{"formula": "CoAu2In2", "sg": "P3m1", "xc": "HSE06", "remark": "doubtful", "formation energy [eV per atom]": -0.16}
{"formula": "K2GeBr4", "sg": "C2/m", "xc": "TPSS", "electron effective mass [electron masses]": 0.63}